DFT results

## (0001)-oriented ilmenite-type TlSbO<sub>3</sub> surface
r2SCAN+rVV10 results
surface energy σ: 0.14 J/m^2

## Ag2HgGeSe2S2 (C2), (001) surface
r2SCAN+rVV10 results
surface energy σ: 0.42 J/m^2

## Ga3O3N (R-3m), (01-12) surface
r²SCAN results
remark: may be polar
surface energy σ: 1.79 J/m^2

## (3 1 -2)-oriented HfZr<sub>2</sub>O surface (C2/c, monoclinic)
LDA results
surface energy σ: 2.00 J/m^2

## (1 1 1)-oriented La<sub>2</sub>Cu<sub>2</sub>Ag surface (Cmmm, orthorhombic)
LDA results
surface energy σ: 1.09 J/m^2

## LaBi3Ni4O12 (P1), (010) surface
r2SCAN+U+rVV10 results
remark: may be polar
surface energy σ: 1.10 J/m^2

## (1 0 1)-oriented UPtZn surface (Pnma, orthorhombic)
r²SCAN results
surface energy σ: 1.27 J/m^2

## (0 0 1)-oriented SiBr<sub>2</sub>Cl<sub>2</sub> surface (P2<sub>1</sub>/c, monoclinic)
r2SCAN+rVV10 results
surface energy σ: 0.10 J/m^2